Computed values

ωB97M-V//ωB97X-D3(BJ) gives the gas-phase dissociation RhCp(CO)(OH2)⁻ (in loosely held pieces) → RhCp(CO)⁻ + H2O (remark: not checked against measurements) a dissociation energy at 0 K of 0.46 eV.
ωB97M-V//ωB97X-D3(BJ) predicts that the gas-phase dissociation BH(NEtMe)⁻ → B(NEtMe) + H⁻ (remark: not checked against measurements; the ion is at best metastable) has a dissociation energy at 0 K of 2.07 eV.
ωB97M-V//ωB97X-D3(BJ) gives the gas-phase dissociation SiCl3(O2CH)⁺ → SiCl3 + O2CH⁺ (rearranged) (remark: not checked against measurements) a dissociation energy at 0 K of 1.98 eV.
ωB97M-V//ωB97X-D3(BJ) gives the gas-phase dissociation ZnCl2(NHMe2)⁻ → ZnCl(NHMe2)⁻ (as loosely held pieces) + Cl (remark: not checked against measurements) a dissociation energy at 0 K of 3.37 eV.
ωB97M-V//ωB97X-D3(BJ) predicts that the reaction AlCl2(NC4H8)⁺(g) → AlCl(NC4H8)⁺(g) + Cl(g) (ligand: pyrrolidino) (remark: not checked against measurements) has a dissociation energy at 0 K of 3.95 eV.
ωB97M-V//ωB97X-D3(BJ) gives the fragmentation of gas-phase Mo(CO)2(NH3)⁺ to NH3⁺ and neutral Mo(CO)2 (remark: not checked against measurements; unsure, as CCSD(T) disagrees; a ground state's spin is unsure) a dissociation energy at 0 K of 5.29 eV.
ωB97M-V//ωB97X-D3(BJ) gives the gas-phase dissociation Zn(EtCp)2⁻ (rearranged) → Zn(EtCp) + EtCp⁻ (remark: not checked against measurements) a dissociation energy at 0 K of 1.26 eV.
ωB97M-V//ωB97X-D3(BJ) predicts that bond cleavage in gaseous GaF2(OH)⁻ yielding GaF(OH)⁻ and a neutral F atom (remark: not checked against measurements) has a dissociation energy at 0 K of 4.04 eV.
ωB97M-V//ωB97X-D3(BJ) gives the gas-phase dissociation BCl(OEt)⁺ → B(OEt) + Cl⁺ (remark: not checked against measurements) a dissociation energy at 0 K of 9.76 eV.
ωB97M-V//ωB97X-D3(BJ) gives the gas-phase dissociation BH2(vinyl)⁻ → BH2⁻ + C2H3 (remark: not checked against measurements; a ground state's spin is unsure) a dissociation energy at 0 K of 5.11 eV.
ωB97M-V//ωB97X-D3(BJ) predicts that the reaction AlH(OH)2⁺(g) → AlH(OH)⁺(g) + OH(g) (remark: not checked against measurements; a structure keeps a stray imaginary mode) has a dissociation energy at 0 K of 1.83 eV.
ωB97M-V//ωB97X-D3(BJ) gives the gas-phase dissociation (COF)2⁺ → FCO⁺ + FCO (parent molecule: oxalyl fluoride) (remark: not checked against measurements) a dissociation energy at 0 K of 0.99 eV.
ωB97M-V//ωB97X-D3(BJ) gives the reaction CoF2(NH2)⁺(g) → CoF(NH2)⁺(g) + F(g) (remark: not checked against measurements; a ground state's spin is unsure) a dissociation energy at 0 K of 2.48 eV.
ωB97M-V//ωB97X-D3(BJ) predicts that gas-phase elimination of an atomic chlorine anion from ZrH3Cl⁻ to leave ZrH3 (remark: not checked against measurements) has a dissociation energy at 0 K of 2.89 eV.
ωB97M-V//ωB97X-D3(BJ) predicts that gas-phase Fe⁻ loss from Fe(OH)⁻ with OH as the neutral fragment (remark: not checked against measurements; unsure, as CCSD(T) disagrees) has a dissociation energy at 0 K of 4.42 eV.
ωB97M-V//ωB97X-D3(BJ) predicts that the gas-phase dissociation AlH(OEt)⁺ → AlH⁺ + OEt (remark: not checked against measurements; a structure keeps a stray imaginary mode) has a dissociation energy at 0 K of 4.79 eV.